Calculated properties

Formula  System  Functional  Remark  Result
Li-V codoped zincblende AlN with 4.17% and 4.17% of the cations replaced, respectively  stress-free, one quasi-random Al44Li2V2N48 cell  HSE06 on r²SCAN+rVV10 geometries  not checked against measurements  highest filled level relative to the wurtzite phase's (aligned at the anions) 1.32 eV; lowest empty level relative to the wurtzite phase's (aligned at the anions) -0.32 eV
an isolated pair of neutral As and Sr atoms  lowest electronic state found, spin-unrestricted  scalar-relativistic r²SCAN  spin-contaminated, so the true ground state's may differ  net number of unpaired spins (0.4 Å apart) 1
the gas-phase dissociation SnF2(NH2) → SnF2 + NH2  -  r²SCAN-D4//ωB97X-D3(BJ)  not checked against measurements  bond dissociation energy at 0 K 1.12 eV
gas-phase dissociative ionization e⁻ + Si(nPr)Cl3 → SiCl3⁺ + nPr + 2 e⁻  -  B2GP-PLYP-D3(BJ)//ωB97X-D3(BJ)  not checked against measurements  thermochemical threshold energy at 0 K 11.67 eV
short-circuited WN(0001)/HfO2(111)/WN(0001) capacitor with a polar Pca2_1 film and W-terminated electrodes  6 cation planes thick, NiAs-type WN strained to fit the film, abrupt single-domain model, polarization counted from cubic fluorite  PBEsol on r²SCAN+rVV10 geometries  not checked against measurements; the electrode is strained by up to 5.0%  out-of-plane electric field in the film (negative if it opposes the polarization) 4.5 MV/cm
Cu2O(100) with 5.6 bridging OH per nm² (a model of copper's native oxide)  reaction MoOF4 → MoOF3* + F*, 1.43 nm² cell, gas at 10 Pa  transition-state theory on rev-vdW-DF2//r²SCAN+rVV10  this method missed its lab check on sticking probabilities; a lower path may exist; an electron probably moves on adsorption; with estimated vibrations  log10 of the rate constant of the reaction from the adsorbed state in s⁻¹ (250 °C) 2.2
amorphous InGaZnO4  11 O atoms (those within 4 Å of the defect) at an O vacancy (charge +2; the missing O was bonded to 2 In and 1 Zn; nearest metals In at 2.0 Å, In at 2.1 Å, Zn at 2.8 Å, Zn at 3.5 Å and Ga at 3.6 Å)  r²SCAN  not checked against measurements; a learned potential made the glass; includes a lasting rearrangement of the glass; without the cell's charged background, about 0.2 eV higher per unit of positive charge  mean initial-state O 1s binding-energy shift (relative to the same atoms without the defect) 0.15 eV
gas-phase dissociative ionization e⁻ + YH(OEt)2 → YH(OEt) + OEt⁺ (rearranged) + 2 e⁻  -  B2GP-PLYP-D3(BJ)//ωB97X-D3(BJ)  not checked against measurements  thermochemical threshold energy at 0 K 11.22 eV
gas-phase reaction AlCl → Al + Cl  -  CCSD(T)//PBE0-D3(BJ)  not checked against measurements  bond dissociation enthalpy at 298 K 496.8 kJ/mol
water-induced Si–F bond scission in the SiH2(SiH3)–F cluster model of post-halogen-etch Si in aqueous media  3 further explicit waters, in pure water, associative path  ωB97M-V/SMD//B3LYP-D4  this method missed its lab check; the change with temperature is unreliable  Gibbs energy barrier at 80 °C (largest rise from the reactants or any minimum reached first) 75.4 kJ/mol; log10 of the Eyring rate per bond in s⁻¹ (80 °C, in pure water) 1.7; Gibbs energy barrier at 160 °C (largest rise from the reactants or any minimum reached first) 88.5 kJ/mol; log10 of the Eyring rate per bond in s⁻¹ (160 °C, in pure water) 2.3
the reaction CH3CH2CH2* → CH3CH2CH* + H* on Mo(321)  -  RPBE//rev-vdW-DF2  -  activation barrier from the adsorbed reactant 0.87 eV
an extra Cu atom in amorphous TaN  relaxed from the largest voids, mean over sites  r²SCAN  a learned potential made the glass  Bader charge of Cu (at rest) 0.24 e; Bader volume of Cu (at rest) 12.4 Å³; magnetic moment of Cu (at rest) 0.0 μB; distance from Cu to its nearest atom (at rest) 1.95 Å
reaction Ta((CH3)3CN)(NH3)* → Ta((CH3)3CN)* + NH3* on N-terminated ε-TaN(10-11)  -  rev-vdW-DF2  the barrier may be too low, as DFT didn't follow the whole path  Ta-N distance in the transition state (breaking bond) 2.70 Å; magnitude of the transition state's imaginary frequency (rigid slab) 136 cm-1; net Bader charge on the adsorbate in the transition state -0.25 e; zero-point correction to the forward barrier -0.03 eV
[Hf(HO2)(OH)3(H2O)2] dissolved in water  distorted pentagonal bipyramidal, singlet, ligand bound by 1 O and 1 OH, protonated at coordinated O; ligand, in any protonation state: peroxide  B3LYP-D4/C-PCM with no outer waters  -  O-H bond length of the most positive H 0.971 Å; zero-point energy 268.5 kJ/mol; coordination number of Hf 7
monoclinic HfO2(-111) hydroxylated to 2.3 bridged and 2.3 terminal OH groups/nm²  O atom (in C9H24HfN3O3; bonded to H and O; donating an H bond to O) of the adsorbed product of the step O-Hf(NEtMe)3* + O3 → O-Hf(NEtMe)2(NMeCHMe-OOOH)* (earlier: Hf(NEtMe)4 binds at O-H and loses NEtMe as HNEtMe), coverage 0.76 per nm²  r²SCAN ΔSCF on r²SCAN+rVV10 geometries  its lab check passed, but had no case like this; the product may have lower forms  initial-state part of the O 1s shift (relative to the substrate's own line) 3.00 eV
the reaction AlH(acac)* → Al(acac)* + H* on Al/Ir-terminated IrAl(110)  acac: acetylacetonate  harmonic transition-state theory on RPBE//rev-vdW-DF2  -  log10 of the backward rate constant in s⁻¹ (300 °C, per site at unit coverages) 11.0